Calculated properties

compound	system	theory	remark	(-1/-2) charge transition level above the VBM of amorphous Al$_2$O$_3$ [eV]
an O vacancy near the interface of amorphous Al2O3 on amorphous SiO2	2.6 Å into the amorphous Al2O3 from interface 1, at a site bonded to 3 Al	r2SCAN	one site in one model; a metastable level in HSE06; the glass itself may hold the carrier; not converged with the cell's size; the same calculation in HSE06 missed its lab check	4.14